gas-phase reaction WF6 + cyclo[OSiH2OSiH2] → W(OSiH2OSiH2F)F5, second reactant: a molecular model of a siloxane ring of two Si; surface modeled: silica by transition-state theory with Eckart tunneling on CCSD(T)//ωB97X-D3(BJ) (remark: not checked against measurements; overstated, as the saddle lies below the reactants; its basis overbinds saddles with such heavy atoms, so the barrier is probably too low) → log10 k at 100 °C (high-pressure limit, k in cm³ molecule⁻¹ s⁻¹) -13.5, log10 k at 200 °C (high-pressure limit, k in cm³ molecule⁻¹ s⁻¹) -13.7, log10 k at 300 °C (high-pressure limit, k in cm³ molecule⁻¹ s⁻¹) -13.8, log10 k at 400 °C (high-pressure limit, k in cm³ molecule⁻¹ s⁻¹) -13.8
glassy InGaZnO4, Zn atom (bonded to 4 O at 1.92 to 2.12 Å), defect-free quenched configuration #4 by HSE06 on r2SCAN geometries (remark: such values missed their lab check; a learned potential made the glass) → ⁶⁷Zn C_Q 27.8 MHz
reaction Cu(CF3C(O)CC(CF3)O)(hfac)* → Cu(hfac)* + CF3C(O)CC(CF3)O* on Al-terminated θ-CuAl2(001), hfac: hexafluoroacetylacetonate by RPBE//rev-vdW-DF2 (remark: this method puts whole depositions too far uphill) → reaction energy for separately adsorbed reactants and products -1.16 eV
Pt-Al compound PtAl in P2_13, aluminum vacancy (V_Al) by DFT (PBEsol) (remark: the same calculation in r2SCAN missed its lab check on diffusion in compounds) → E_f,eff (300 °C, stoichiometric composition) 1.83 eV
chlorine-assisted abstraction NH3* + Cl* → NH2* + HCl* on Rh(111) precovered with 4.0 Cl per nm², surface cell area 1.01 nm² by harmonic transition-state theory on optB88-vdW//rev-vdW-DF2 (remark: the same calculation in rev-vdW-DF2 missed its lab check on clean surfaces' barriers; an adsorbed state may be short-lived; only an estimate, as no saddle converged) → log10 of the backward rate constant in site⁻¹ s⁻¹ at 300 °C and unit coverages 10.5
gas-phase reaction RuHI2 → RuI + HI by ωB97M-V//PBE0-D3(BJ) (remark: not checked against measurements; unsure, as CCSD(T) disagrees; spin-orbit coupling is treated only roughly) → reaction enthalpy at 298 K 181.3 kJ mol⁻¹, reaction free energy at 298 K and 1 bar 145 kJ mol⁻¹, reaction free energy at 500 K and 1 bar 118 kJ mol⁻¹, reaction free energy at 700 K and 1 bar 91 kJ mol⁻¹
gaseous GeF(OH)2, name: fluorodihydroxogermanium by PBE0-D3(BJ)//ωB97X-D3(BJ) (remark: not checked against measurements) → ionisation energy (vertical) 9.67 eV, adiabatic ionization energy 8.45 eV, vertical electron affinity 1.86 eV, EA_adiab 2.76 eV, negative-ion vertical detachment energy 3.53 eV
gas-phase oxidative addition Pt(acac)2 + HCl → PtH(acac)2Cl, acac: acetylacetonate by ωB97X-D3(BJ) (remark: a species has a lower, rearranged form) → entropy of reaction at 298 K and 1 bar -133.9 J/(mol K), ΔZPE of reaction 10.8 kJ mol⁻¹
palladium in Fm-3m, diffusion of interstitial chlorine by r2SCAN + harmonic transition-state theory (remark: not checked against measurements; run without spin, though r2SCAN would give the crystal moments; most of the impurity would be trapped at vacancies, so a measured diffusivity would be lower) → log₁₀[D(100 °C)/(m² s⁻¹)] -11.3, log₁₀[D(400 °C)/(m² s⁻¹)] -9.1, log₁₀[D(800 °C)/(m² s⁻¹)] -8.0, effective activation energy of diffusivity, −kB d(ln D)/d(1/T), at 400 °C 0.37 eV, log₁₀ of the diffusivity prefactor in m²/s at 400 °C -6.3
amorphous SiO2 with 4.1 OH per nm², reaction C3H9Si* + H2 → C3H10Si + H* at a full inhibitor layer of hexamethyldisilazane (bound by SiMe3(NHSiMe3) + H* → SiC3H9* + SiC3H11N; 2.8 per nm²), 1.45 nm² cell by rev-vdW-DF2//r2SCAN+rVV10 (remark: r2SCAN+rVV10 missed its lab check on layers' densities and losses; one patch of a glass that a learned potential made; the slab has a lower form) → transition-state energy relative to the adsorbed state 2.41 eV, ETS relative to the separated reactants 2.38 eV, reaction energy to the adsorbed products, relative to the separated reactants 0.77 eV, overall reaction energy, separated reactants to separated products 1.13 eV, byproduct desorption energy, E_des 0.36 eV
4H-SiC in P63mc, As on Si's site next to interstitial C, 4H polytype, charge 0, spin 1/2, on the hexagonal site of Si, about Cs symmetry, nucleus: Si with 5 C at 1.85 to 2.16 Å, 2.16 Å from the atom with the most spin, mean of 2 alike by DD-PBE0 on HSE06 geometries (remark: the isotropic part lacks core polarization) → Si-29 contact hyperfine constant -39.0 MHz, anisotropic ²⁹Si hyperfine constant b (A∥ = a + 2b) -2.77 MHz
clean GaN(0001)-2×2 with Ga adatoms, reaction C3H8(g) → CH(CH3)2* + H* (dissociative adsorption; CH(CH3)2 goes to the Ga rest atom and H to the Ga adatom) at an adatom and the nearest rest atom (bare Ga and bare Ga), 1.05 nm² cell by HSE06-D3(BJ)//r2SCAN+rVV10 (remark: not checked against measurements) → binding energy before reaction (negative if bound) -0.44 eV, reaction energy ΔE, separated reactants → product -0.47 eV
tetragonal (P42/nmc) Hf0.5Zr0.5O2 with Sc on 6.25% of the cation sites and compensating vacancies on 1.56% of the O sites, clamped to the polar phase's (111) plane at -3% biaxial strain, in its own lowest orientation, one quasi-random Hf15Zr15Sc2O63 cell by HSE06 on r2SCAN+rVV10 geometries (remark: not checked against measurements; the tetragonal cell is distorted, and is tetragonal only on average) → calculated band-gap energy (counting any defect levels) 5.14 eV
dissociative electron attachment to gas-phase WCl4Br yielding Cl⁻ and WCl3Br by B2GP-PLYP-D3(BJ)//ωB97X-D3(BJ) (remark: not checked against measurements) → thermodynamic threshold (T = 0 K) -0.64 eV
isolated system of one neutral lithium atom and one neutral cadmium atom, most stable electronic state found, E = 0 for the dissociated atoms by scalar-relativistic r2SCAN (remark: not checked against measurements) → potential energy of interaction with the atoms 0.8 Å apart 76.46 eV, potential energy of interaction with the atoms 0.9 Å apart 49.04 eV, potential energy of interaction with the atoms 1 Å apart 32.00 eV, potential energy of interaction with the atoms 1.1 Å apart 21.42 eV, potential energy of interaction with the atoms 1.2 Å apart 14.72 eV, potential energy of interaction with the atoms 1.3 Å apart 10.35 eV
gas-phase reaction ScCl2(OEt) → ScCl2 + OEt by PBE0-D3(BJ) (remark: not checked against measurements) → bond dissociation energy at 298 K (as an enthalpy) 468.1 kJ mol⁻¹, reaction entropy at 298 K and 1 bar 164 J/(mol K)